r²SCAN+rVV10 run on MnGeO4 in No. 62 finished: shear modulus = 103 GPa, Young's modulus = 267 GPa
r2SCAN run on Heusler Ru2TiSn in Fm-3m finished: shear modulus = 123 GPa, Young's modulus = 312 GPa
r2SCAN run on Cd4Ti8N7 in No. 164 finished: shear modulus = 99 GPa, Young's modulus = 246 GPa
r2SCAN run on Mn2Pd3Pb in P4/nmm finished: shear modulus = 28 GPa, Young's modulus = 76 GPa
r2SCAN run on Na2Mo4O13 in No. 2 finished: shear modulus = 25 GPa, Young's modulus = 64 GPa
r2SCAN run on Ba6Pd3Au in No. 11 finished: shear modulus = 8 GPa, Young's modulus = 21 GPa
r²SCAN+rVV10 run on Cs2Ca6Au2SnSb3 in No. 99 finished: shear modulus = 13 GPa, Young's modulus = 35 GPa
r2SCAN run on Cd4Be3Si3O12Te in No. 218 finished: shear modulus = 44 GPa, Young's modulus = 117 GPa